As in place of one Cu atom 3.7 Å below the Cu(110) surface | rev-vdW-DF2 (remark: this method missed its lab check on pure metals) | ΔE_sub (As from AsH₃(g) − 3/2 H₂(g), Cu to Cu(s)) -0.50 eV
F_Si in ZrSi₂(021) (Si termination, depth 5.3 Å), axes c < a < b | r²SCAN+rVV10 on rescaled rev-vdW-DF2 geometries (remark: the same calculation in rev-vdW-DF2 missed its lab check on pure metals) | substitutional formation energy E_f (μ_F from gaseous HF minus 1/2 H₂, μ_Si from bulk solid Si) 1.59 eV
Cl in place of one Si atom in the top plane of the Si-terminated C54-TiSi2(111) surface, axes a < b < c, Cl relaxes off the site | r²SCAN+rVV10 on rescaled rev-vdW-DF2 geometries (remark: the same calculation in rev-vdW-DF2 missed its lab check on pure metals; the clean surface is partly reconstructed) | substitutional formation energy E_f (μ_Cl from gaseous HCl minus 1/2 H₂, μ_Si from bulk solid Si) -1.14 eV | E_segr from a like site at 4.4 Å depth to this site (negative if exothermic) -3.31 eV
Ge_Al in CuAl₂(001) (θ phase, Al termination, depth 4.7 Å) | r²SCAN+rVV10 on rescaled rev-vdW-DF2 geometries (remark: the same calculation in rev-vdW-DF2 missed its lab check on pure metals; not fully relaxed; run without spin, though it may be magnetic) | E_f(Ge_Al) with respect to solid Ge and Al 0.60 eV
Na substituting for Ta in amorphous Ta₅₀Si₂₀N₃₀, mean over sites | RPBE on r²SCAN geometries (remark: not checked against measurements; a learned potential made the glass) | substitution energy relative to bulk Na and bulk Ta 1.75 eV
Cu-doped stepped Rh(211) (one substitutional dopant in the top plane) | RPBE on rescaled rev-vdW-DF2 geometries (remark: the same calculation in rev-vdW-DF2 missed its lab check on pure metals) | E_f(Cu_Rh) with respect to solid Cu and Rh -0.33 eV | E_segr from a like site at 4.5 Å depth to this site (negative if exothermic) -0.70 eV
single C dopant replacing a host atom 4.4 Å under the Ir(111) surface, C relaxes off the site | r²SCAN+rVV10 on rescaled rev-vdW-DF2 geometries (remark: the same calculation in rev-vdW-DF2 missed its lab check on pure metals) | substitutional incorporation energy (C supplied by gaseous CH₄ minus 2 H₂, displaced Ir going to crystalline Ir) 4.82 eV
single Ta dopant replacing a host atom 1.5 Å under the W(100) surface | BEEF-vdW on rescaled rev-vdW-DF2 geometries (remark: the same calculation in rev-vdW-DF2 missed its lab check on pure metals) | E_f(Ta_W) with respect to solid Ta and W -0.26 eV | E_segr from a like site at 4.6 Å depth to this site (negative if exothermic) 0.00 eV
Sn_Al in Al₃Ti(110) (Al termination, depth 4.0 Å) | RPBE on rescaled rev-vdW-DF2 geometries (remark: the same calculation in rev-vdW-DF2 missed its lab check on pure metals) | substitutional defect formation energy with chemical potentials from solid α-Sn and solid Al 0.67 eV
Ta in place of one Si atom 4.5 Å below the Si-terminated hexagonal MoSi2(10-11) surface | r²SCAN+rVV10 on rescaled rev-vdW-DF2 geometries (remark: the same calculation in rev-vdW-DF2 missed its lab check on pure metals) | E_f(Ta_Si) with respect to solid Ta and Si 1.77 eV
Br in place of one Pt atom 2.3 Å below the Pt(111) surface | rev-vdW-DF2 (remark: this method missed its lab check on pure metals) | substitutional formation energy E_f (μ_Br from gaseous HBr minus 1/2 H₂, μ_Pt from bulk solid Pt) 2.52 eV | E_segr from a like site at 4.6 Å depth to this site (negative if exothermic) -0.32 eV
Sb in place of one Ni atom 4.2 Å below the Al/Ni-terminated NiAl(110) surface | r²SCAN+rVV10 on rescaled rev-vdW-DF2 geometries (remark: the same calculation in rev-vdW-DF2 missed its lab check on pure metals) | formation energy of substitutional Sb on the Ni site relative to SbH₃(g) − 3/2 H₂(g) and ferromagnetic Ni(s) 3.03 eV
Zn in place of one Si atom in the top plane of the Si-terminated TaSi2(10-12) surface | BEEF-vdW on rescaled rev-vdW-DF2 geometries (remark: the same calculation in rev-vdW-DF2 missed its lab check on pure metals) | E_f(Zn_Si) with respect to solid Zn and Si 1.01 eV | E_segr from a like site at 4.2 Å depth to this site (negative if exothermic) -0.09 eV
single O dopant replacing a host atom 2.2 Å under the Ta(110) surface, O relaxes off the site | BEEF-vdW on rescaled rev-vdW-DF2 geometries (remark: the same calculation in rev-vdW-DF2 missed its lab check on pure metals) | substitutional formation energy E_f (μ_O from gaseous H₂O minus H₂, μ_Ta from bulk solid Ta) 0.87 eV | E_segr from a like site at 4.6 Å depth to this site (negative if exothermic) 0.09 eV
Mo in place of one Rh atom 2.3 Å below the Al/Rh-terminated RhAl(110) surface | RPBE on rescaled rev-vdW-DF2 geometries (remark: the same calculation in rev-vdW-DF2 missed its lab check on pure metals) | E_f(Mo_Rh) with respect to solid Mo and Rh 2.86 eV | E_segr from a like site at 4.3 Å depth to this site (negative if exothermic) 0.27 eV
single Zn dopant replacing a host atom 2.1 Å under the Mo(110) surface | rev-vdW-DF2 (remark: this method missed its lab check on pure metals) | E_f(Zn_Mo) with respect to solid Zn and Mo 0.65 eV | E_segr from a like site at 4.4 Å depth to this site (negative if exothermic) 0.13 eV